{"compound": "ZrO2 in the tetragonal P42/nmc structure with La replacing 6.25% of the cations, charge-balanced by vacancies on 1.56% of the O sites", "system": "cell and ions relaxed to zero stress, single Zr30La2O63 SQS cell", "method": "r²SCAN+rVV10", "remark": "not checked against measurements", "ε∞ (mean)": 5.05}
{"compound": "gas-phase dissociation MoCp(CO)3 → Mo(CO)3 + Cp", "method": "B2GP-PLYP-D3(BJ)//ωB97X-D3(BJ)", "remark": "not checked against measurements", "BDE at 0 K [eV]": 4.05}
{"compound": "gas-phase silylation Pt(MeCp)(CH3)3 + Si2H6 → Pt(MeCp)(SiH3)(CH3)2 + SiH3CH3", "method": "r²SCAN-D4//ωB97X-D3(BJ)", "remark": "not checked against measurements; part of the path wasn't followed, so the barrier may be higher; a far lower saddle may exist", "activation enthalpy at 298 K relative to the separated reactants on the singlet surface [kJ/mol]": 138.0}
{"compound": "diamond cubic Si", "space_group": "Fd-3m", "system": "As on Si's site next to interstitial Cl, in its lowest form at each charge", "method": "DD-r²SCAN", "remark": "the pair may not be bound", "trace of the relaxation volume tensor for q = +2, EF at the VBM [Å3]": 23.4, "Ω_rel for q = +2 with EF at the conduction-band minimum [Å3]": 18.0, "lower bound over defect orientations of the formation energy change per unit tensile biaxial strain in the (001) plane, charge +2, Fermi level at VBM [meV/%]": -184, "largest (most positive) strain derivative of the formation energy among defect orientations, (001) biaxial tension, charge state +2, Fermi level at the valence band maximum [meV/%]": -182, "minimum ∂E_form/∂ε over orientations, uniaxial tension along [110] with lateral relaxation, charge state +2, Fermi level at Ev [meV/%]": -166, "maximum strain derivative of the defect formation energy over orientations, uniaxial tension along [110], charge state +2, Fermi level at the VBM [meV/%]": -4}